DFT results

crystal, symmetry, system, theory, result, measured
Y4Ge2Sb, I-42d, -, r²SCAN, density 5.71 g/cm³; energy above competing phases 31 meV/atom; cohesive energy 4.89 eV/atom; states at Fermi level 0.56 per eV per atom, -
In3PO4, P6_3, -, r2SCAN+rVV10, density 5.29 g/cm³; energy above competing phases 66 meV/atom; cohesive energy 4.53 eV/atom, -
CdSb2O6, P-31m, -, r²SCAN, density 6.49 g/cm³; energy above competing phases -47 meV/atom; cohesive energy 4.12 eV/atom, -
MgHfH4, P4/mmm, -, rev-vdW-DF2, density 6.67 g/cm³; energy above competing phases 39 meV/atom; states at Fermi level 0.18 per eV per atom, -
NbO2Br, Ama2, -, r2SCAN+rVV10, density 4.91 g/cm³; energy above competing phases -11 meV/atom; cohesive energy 5.86 eV/atom, -
Ba2BiSb2, Immm, -, r²SCAN, density 6.47 g/cm³; energy above competing phases 6 meV/atom; cohesive energy 3.30 eV/atom; states at Fermi level 0.43 per eV per atom, -
CsGa3Ge3Te2, Amm2, -, r²SCAN, density 5.17 g/cm³; cohesive energy 3.12 eV/atom; states at Fermi level 0.366 per eV per atom, -
CsLiWO4, P2_13, nonmagnetic calculation, r²SCAN, density 4.38 g/cm³; cohesive energy 5.51 eV/atom, -
Zn2Ge3P4, I4_1/amd, -, r²SCAN, density 4.30 g/cm³; cohesive energy 3.34 eV/atom; states at Fermi level 0.037 per eV per atom, -
PrH2F, I4/mmm, -, r²SCAN, density 6.18 g/cm³; energy above competing phases 182 meV/atom, -
Zr4HI5, C2/m, -, optB86b-vdW, density 6.12 g/cm³; energy above competing phases 129 meV/atom; states at Fermi level 0.65 per eV per atom, -
NaAlF4, Cmcm, -, r2SCAN+rVV10, density 2.99 g/cm³; energy above competing phases 7 meV/atom; cohesive energy 5.04 eV/atom, -
Si2N2ICl, Pc, -, r2SCAN+rVV10, density 3.46 g/cm³; energy above competing phases 27 meV/atom; cohesive energy 4.82 eV/atom, -
ordered Mg1.5Cd1.5Ag6Al, R3, -, r²SCAN, density 8.13 g/cm³; energy above competing phases 17 meV/atom; cohesive energy 2.60 eV/atom; states at Fermi level 0.21 per eV per atom, -
Pd3H2, P-3m1, -, r²SCAN, density 10.64 g/cm³; states at Fermi level 0.25 per eV per atom, -
SmVO4, I41/a, -, r²SCAN, density 5.90 g/cm³; energy above competing phases 21 meV/atom, -
Ta3SeBr7, P3m1, -, r2SCAN+rVV10, density 6.95 g/cm³; energy above competing phases -34 meV/atom; cohesive energy 4.51 eV/atom, -
huntite (CaMg3(CO3)4), -, -, r²SCAN, density 2.89 g/cm³; energy above competing phases 5 meV/atom; cohesive energy 5.85 eV/atom, "density 2.87 g/cm³ (huntite, calculated from X-ray cell)"
Ac2CdO4, Cmce, -, r²SCAN, density 8.80 g/cm³; cohesive energy 5.60 eV/atom, -
IrOsO4, I41md, -, r²SCAN, density 11.61 g/cm³; cohesive energy 5.46 eV/atom; states at Fermi level 0.353 per eV per atom, -
Th3In5, Cmcm, -, r²SCAN, density 9.49 g/cm³; energy above competing phases -54 meV/atom; cohesive energy 4.22 eV/atom; states at Fermi level 0.48 per eV per atom, -
Pd5InSe, P4/mmm, -, r²SCAN, density 10.41 g/cm³; energy above competing phases 1 meV/atom; cohesive energy 4.04 eV/atom; states at Fermi level 0.46 per eV per atom, -
Ba2Rh5B4, Fmmm, -, r²SCAN, density 8.35 g/cm³; energy above competing phases 6 meV/atom; cohesive energy 5.63 eV/atom; states at Fermi level 0.44 per eV per atom, -
hexagonal perovskite BaVS3, -, -, r²SCAN, density 4.21 g/cm³; energy above competing phases 45 meV/atom; cohesive energy 4.75 eV/atom; states at Fermi level 0.43 per eV per atom, "density 4.28 g/cm³ (hexagonal, X-ray diffraction)"